Computed values

NiBe$_{2}$Al$_{4}$ [Cmcm] was studied in r²SCAN, where its calculated band gap equals 0.00 eV.